DFT results

gas-phase dissociative electron attachment e⁻ + ZnHMe → ZnH + CH3⁻
functional: PBE0-D3(BJ)//ωB97X-D3(BJ)
remark: not checked against measurements
0 K thermochemical threshold energy: 3.09 eV

Nb(cyclo[CCHCHCHCH])(CO)4 adsorbed on Si-terminated NbSi2(10-12)
functional: rev-vdW-DF2
remark: the surface itself rearranges; some starts fell apart, so it may be short-lived
q_Bader(ads): -3.31 e
adsorption-induced work function change at a coverage of one adsorbate per 2.05 nm²: -0.53 eV
top harmonic vibrational frequency of the adsorbed species: 3147 cm-1

gas-phase ion-pair formation e⁻ + ZrCp2Cl → ZrCpCl⁺ + Cp⁻ + e⁻
functional: B2GP-PLYP-D3(BJ)//ωB97X-D3(BJ)
remark: not checked against measurements
0 K thermochemical threshold energy: 9.17 eV

CH2* → CH* + H* on Hf/N-terminated HfN(100)
functional: harmonic transition-state theory on optB88-vdW//rev-vdW-DF2
remark: the same calculation in rev-vdW-DF2 missed its lab check on barriers; the program warned about an electronic state
log10 of the forward rate coefficient in s⁻¹ at 200 °C: -4.7
log10 of the forward rate coefficient in s⁻¹ at 300 °C: -1.6
log10 of the forward rate coefficient in s⁻¹ at 400 °C: 0.5
common logarithm of the rate constant of the back reaction in s⁻¹ per site, at 300 °C and unit coverages: 3.6